Simulation summary

| Compound | Symmetry | Theory | Remark | Result |
|---|---|---|---|---|
| Cs2SrCaCl6 | Fm-3m | r²SCAN | - | calculated smallest direct gap 5.941 eV |
| Ga2AlSb3 | P31m | GGA-PBEsol | doubtful: the gap is so narrow that the bands may be crossed or inverted | calculated band gap 0.12 eV |